Rb₃AuSe₂ (space group R3̄c) by an optimally tuned hybrid (PBE-based) -> tuned share of exact exchange at short range 40.6 %, spread of the Wannier function that it's tuned on 3.10 Å²
Ga37As34 (space group P3m1) by r²SCAN+rVV10 -> density 5.27 g/cm³, energy above competing phases 68 meV/atom, cohesive energy 3.40 eV/atom, states at Fermi level 0.12 per eV per atom
CdPa₂O₆ (space group P3̄1m), non-spin-polarized by r²SCAN -> volume 15.2 Å³/atom
Mg₂RhPt₂ (space group I4/mmm) by GGA-PBEsol -> bulk modulus 156 GPa
RuBi₂ (space group Pnnm) by r²SCAN+rVV10 -> volume 23.7 Å³/atom
U₂Zr₆P₉ (space group P3̄1m) by r²SCAN -> largest atomic moment 1.94 μB, magnetisation 0.14 T, size of the spin polarisation at Fermi level 43 %, lead of parallel spins over the best other order 12 meV per magnetic atom
Mg4HgAl2Se8 (space group P2) by derived from HSE06, and from the study of doping limits (r²SCAN, against HSE06's band edges) -> span between the two doping limits 0.56 eV
Y₃Cu₅ (space group Pnma) by r²SCAN -> volume 18.7 Å³/atom
TiWO₂(PO₄)₂ (space group P2₁) by r²SCAN+U -> density 3.99 g/cm³, energy above competing phases 29 meV/atom
Ag₂NiO₂ (space group R3̄m) by r²SCAN+U -> energy of formation -0.58 eV/atom
Ta11O2 (space group P1) by r²SCAN -> adsorption energy of H by r2SCAN -1.12 eV
CoGa₅O₉ (space group P1̄) by r²SCAN -> energy of formation -1.94 eV/atom
La₂AsO₂ (space group P3̄m1) by r²SCAN -> shear modulus 32 GPa, Young's modulus 87 GPa
Mg₆₃Zn₈GeN₄₈ (space group Cm) by r²SCAN -> volume 12.4 Å³/atom
MgAl₂SiC₃ (space group P2₁/c) by HSEsol -> energy of formation -0.12 eV/atom
SrCuSi (100) surface (space group P2₁/c) by r²SCAN -> adsorption energy of H by r2SCAN -0.37 eV, adsorption energy of N by r2SCAN -0.70 eV, adsorption energy of H less that of N by r2SCAN 0.33 eV